First-principles data

Q: What does SevenNet-l3i5 (machine-learned potential) give for tetragonal CrTi2H2 (space group #139)?
A: The ΔH_f is -0.2 eV/atom.

Task: estimate the DFT-r2SCAN result for rhombohedral HgZrSe2 (space group #166).
Answer: reciprocal of the direction-averaged inverse hole effective mass 0.309 m0

Q: What does DFT-HSE06 give for rhombohedral Ba2TlKBr6 (space group #146)?
A: The calculated band-gap energy is 5.2 eV.

Q: What does DFT-PBEsol give for BaMg2O3 (space group Immm)?
A: The Debye temperature (elastic) is 515.9 K.